compound  system  functional  remark  adsorption energy (negative if bound) [eV]
adsorbed GaI3 on alpha-cristobalite SiO2(101), 4.9 single SiOH/nm²  coverage 0.61 per nm², intact  ωB97M-V//r2SCAN+rVV10  the same calculation in r2SCAN+rVV10 missed its lab check; counts from the monomer, though the vapour can be largely dimers  -1.19